First-principles data

PET-MAD-S 1.6 (machine-learned potential) run on cobalt sulfide (Co₃S₄) (space group Fd-3m), -1.5% biaxial strain in the (110) plane finished: strain energy = 3.643 meV per atom, ⟨σ∥⟩ (tension positive) = -2.894 GPa
PBE run on Ga₂Al₂N₃As (space group P3m1), +2.4% shear strain between [0001] and [1-100] finished: strain energy = 1.325 meV per atom, shear component of the stress tensor = 1.270 GPa
AM05 run on SiO2 (space group C2/c), -1.6% biaxial strain in the (010) plane finished: strain energy = 2.902 meV per atom, ⟨σ∥⟩ (tension positive) = -1.339 GPa
PET-OMat-S (machine-learned potential) run on In₃GaAsSb₃ (space group Cm), -0.75% uniaxial strain along [100] finished: strain energy = 0.423 meV per atom, longitudinal stress in uniaxial tension (+) or compression (−) = -0.530 GPa